| compound | case | theory | reaction entropy change ΔS at 298 K and a pressure of 1 bar [J/(mol K)] | zero-point vibrational energy contribution to the heat of reaction [kJ mol⁻¹] |
|---|---|---|---|---|
| homogeneous gas reaction in which SnH$_3$Cl and BH$_3$ swap ligands to yield SnH$_4$ and BH$_2$Cl | - | ωB97X-D3(BJ) | -1.2 | -1.0 |
| homogeneous gas reaction in which WOF$_4$ and Al(CH$_3$)$_2$Cl swap ligands to yield WOClF$_3$ and Al(CH$_3$)$_2$F | - | ωB97X-D3(BJ) | 13.8 | -0.5 |
| the gas-phase ligand exchange SiH(CH3)3 + Si(CH3)3(N(CH3)2) → SiH(CH3)2(N(CH3)2) + Si(CH3)4 | - | ωB97X-D3(BJ) | -6.1 | 0.0 |
| the gas-phase oxidative addition NbCp(CO)3 + CH3CH2I → Nb(C2H5)CpI(CO)3 | - | ωB97X-D3(BJ) | -185.1 | 5.5 |
| gas-phase protolysis MoH2Cp2 + (CH3)2NNH2 → MoH(CH3N(CH3)NH)Cp2 + H2 | - | ωB97X-D3(BJ) | -59.5 | -19.7 |
| exchange reaction PtCl2(CO)2(g) + Ga(CH3)3(g) → Pt(CH3)Cl(CO)2(g) + Ga(CH3)2Cl(g) | - | ωB97X-D3(BJ) | 9.3 | 4.4 |
| gas-phase addition reaction of MoOF$_4$ with N$_2$H$_4$ giving Mo(NH$_2$NH)(OH)F$_4$ | - | ωB97X-D3(BJ) | -171.9 | 7.2 |
| gas-phase oxidative addition of N$_2$H$_4$ to the Rh amidinate Rh(Me-amd)(CO)$_2$ to give Rh(Me-amd)(NH$_2$)$_2$(CO)$_2$ | Me-amd: N,N'-dimethylacetamidinate | ωB97X-D3(BJ) | -164.8 | -2.6 |